Calculations on the (100) surface of MgWO4 (space group P-43m) with r2SCAN (remark: may be polar) yield a surface energy of 2.96 J/m². With r2SCAN, we obtain for Li<sub>8</sub>Hf<sub>7</sub>N<sub>12</sub> (space group C2/m) a density of 8.60 g/cm³, an energy above competing phases of 22 meV/atom and a cohesive energy of 5.77 eV/atom.